cubic PaURh2 (F-43m) by DFT (r2SCAN) => mass per unit volume 15.83 g/cc, energy relative to competing phases 69 meV per atom, cohesive energy of the solid 6.34 eV atom⁻¹, D(EF) 0.96 per eV per atom